DFT results

- AgAl in R-3m, Cd substituting for Al (next to 3 Ag and 9 Al), 1 in 16: SevenNet-0 (machine-learned potential) ΔE_sub 0.21 eV
- tetragonal MnNaRb2F6 in I4/mmm, No. 139, Zn_Mn, 1 in 4: DD-RSH-CAM (remark: doubtful) calculated widest band gap in the vicinity of the Fermi level 4.677 eV
- half-Heusler TiNiGe in F-43m, (110) surface, 11.9 Å film: GGA-PBEsol IP 4.22 eV
- CaHfBr6 in Pmma: SevenNet-0+D3(BJ) (machine-learned potential) Hill shear modulus 10.34 GPa, Hill-averaged Young's modulus 27.15 GPa, maximum zone-centre phonon frequency ω_max of the modelled cell 220.4 cm^-1, Poisson's ratio νH in the Hill approximation 0.313
- tetragonal RuWTa4 in P4/mmm, No. 123, (110) face, 4.5 Å film: r²SCAN average nearest-neighbor distance 2.584 Å, distance between the top and bottom atomic planes of the slab 2.160 Å, closest atom–atom distance 2.532 Å
- BaAuIn2Ge in I4mm, (100) surface, 4.7 Å film: GGA-PBEsol WF 3.68 eV
- cubic W2VNb in F-43m, No. 216, Pb_V, 1 in 8: GGA-PBEsol density of states within about 0.4 eV of the Fermi energy 0.767 states/eV per atom
- Pd2NiAu in P4/mmm, (110) surface, 3.9 Å film: GAM net spin moment 0.34 μ_B/atom
- monoclinic Ta2FeS6 in C2/m, No. 12, freestanding sheet, 2 layers: PBEsol+DMFT maximum long-time d-shell magnetic moment in the paramagnetic phase 2.114 μ_B, max. instantaneous d moment 2.397 μ_B
- hexagonal Au3Co2Hf3 in P-62m, No. 189: r²SCAN atomic volume 16.8 Å³ per atom
- SiTe in Cmc21, S substituting for Te, 12.5% S: HSE12 calculated widest band gap in the vicinity of the Fermi level 1.281 eV, calculated HOMO-LUMO gap 1.281 eV; vs experimental value: undoped SiTe (amorphous): optical gap 1.24 eV (mobility edge to mobility edge transition, pump-probe reflectivity)
- cubic HfGe in Fm-3m, No. 225, (001) face, 16.1 Å film: optB88-vdW surface energy per unit area 1.12 J/m²
- Mo2HfO8, neutral V_Mo in a sheet, 33-atom cell: r²SCAN calculated widest band gap in the vicinity of the Fermi level 2.094 eV, calculated HOMO-LUMO gap 1.097 eV
- cubic Al2RhRu in Fm-3m, No. 225, (110) face, 10.5 Å film: r²SCAN (remark: doubtful) density of states within about 0.2 eV of the Fermi energy 0.368 states/eV per atom
- Ag2Cu5 in I4/mmm, (100) surface, 6.9 Å film: GGA-PBEsol (remark: doubtful) density of states within about 0.2 eV of the Fermi energy 0.280 states/eV per atom
- cubic In2PbO4 in Fd-3m, No. 227: MVS calculated bandgap 2.44 eV
- trigonal ordered Cs0.5Na2.5As in P3m1, No. 156: r²SCAN cell parameter a 5.052 Å, cell parameter along the c axis 11.02 Å, density 2.712 g/cm^3, average nearest-neighbor distance 3.027 Å, average nearest-neighbor distance around Cs (CN = 11) 3.889 Å
- orthorhombic Cd3S2Se in Immm, No. 71, neutral V_Cd (site 2 of 2), 30-atom cell, from the pure elements: vdW-DF2 (remark: doubtful: it includes the strain energy of another functional's geometry) formation energy 1.83 eV
- cubic SnAgBa in P2_13, No. 198: TASK density of states within about 0.4 eV of the Fermi energy 0.483 states/eV per atom
- α-V2O5 in Pmmn, No. 59: MS-B86bl calculated widest band gap in the vicinity of the Fermi level 2.140 eV, calculated HOMO-LUMO gap 2.140 eV; vs experimental value: band gap 2.23 eV
- Fe2ZnAl in P4/mmm, neutral Zn-on-Fe antisite, 32-atom cell: r²SCAN mean radial shift ⟨Δr⟩ of the defect's first neighbours (negative if inward) 0.023 Å, maximum atomic displacement in the host lattice 0.040 Å
- tetragonal Al6Ni2CoRu3 in I4/mmm, No. 139, neutral Ru_Al (8-fold site), 24-atom cell: GGA-PBEsol density of states within about 0.4 eV of the Fermi energy 0.512 states/eV per atom, spin polarization near the Fermi level -2.94 %, total spin moment ms of the cell 0.999 μ_B, maximum site-projected spin moment 0.547 μ_B
- orthorhombic Zn2SrBaO4 in Amm2, No. 38: optB88-vdW (remark: doubtful: the cell and its end members may not have kept one structure) enthalpy of mixing ΔH_mix from the Cmcm end members BaZnO2 and SrZnO2 9.082 meV atom⁻¹
- Zr3CuAl3Si2 in P31m, neutral Zr-on-Cu antisite, 54-atom cell, from the pure elements: HSE (remark: doubtful: it includes the strain energy of another functional's geometry) formation energy 3.50 eV
- Al5As4Sb in C2/m: r²SCAN density of states within about 0.4 eV of the Fermi energy 0.291 states/eV per atom
- ordered In0.875Ga0.125Se, neutral V_In (site 1 of 3) in a sheet, 32-atom cell: r²SCAN out-of-plane distance between the outermost atoms 6.168 Å, mean radial shift ⟨Δr⟩ of the defect's first neighbours (negative if inward) -0.599 Å, maximum atomic displacement in the host lattice 1.446 Å
- trigonal AlCuTi2 in P3m1, No. 156, neutral V_Al (next to 6 Al, 3 Cu and 3 Ti), 32-atom cell, from the pure elements: PET-MAD-S 1.6 (machine-learned potential) formation energy 2.05 eV
- hexagonal Sn2AlPd6 in P-62m, No. 189, Zn_Sn, 8.33% Zn: HSE density of states within about 0.4 eV of the Fermi energy 0.277 states/eV per atom
- Cu3Sn, (111) film, about 9 Å thick, with Al for the outermost Sn: r²SCAN (remark: doubtful) density of states within about 0.2 eV of the Fermi energy 0.439 states/eV per atom
- rhombohedral SnGeO3 in R-3, No. 148: r2SCAN+rVV10 calculated bandgap 2.98 eV
- SnBiSe3 in P21/m, (010) surface, 6.0 Å film: MS1 (remark: doubtful: it includes the strain energy of another functional's geometry) surface energy per unit area 0.33 J/m²
- CuCo3, (11-20) slab, about 7 Å thick ({110} on the underlying cubic axes), with Pt for the outermost Cu: GGA-PBEsol average nearest-neighbor distance 2.381 Å, out-of-plane distance between the outermost atoms 6.364 Å, dNN between a substituted site and the rest of the film 2.501 Å